DFT results

Task: estimate the v2-sregTM result for a neutral Rh vacancy (5-fold site) in MgRh6Si4 [P-6m2] (33-atom cell).
Answer: density of electronic states g(E) within roughly 0.4 eV on either side of the Fermi level 0.373 states/eV per atom